DFT results

We ran PBE0-D3(BJ) on the gas-phase reaction CH3N(CH3)CH2CHNCH3 → HN(CH3)2 + CH3NCCH2 (remark: not checked against measurements) and found that its ΔH_298K of reaction is 98.4 kJ/mol and its entropy change of the reaction at 298 K and 1 bar is 179 J/(mol K). When the gas-phase reaction Al(CH3CH(CH3)O)(C2H5)2 → AlH(CH3CH(CH3)O)(C2H5) + C2H4 is calculated with RPBE//PBE0-D3(BJ) (remark: the same calculation in ωB97M-V missed its lab check), the ΔH_298K of reaction is 96.4 kJ/mol.